Calculated properties

| crystal | space group | method | r²SCAN average force constant of rubidium [N/m] |
|---|---|---|---|
| CsRb2SiF7 | P4/mbm, #127 | r²SCAN, harmonic | 38 |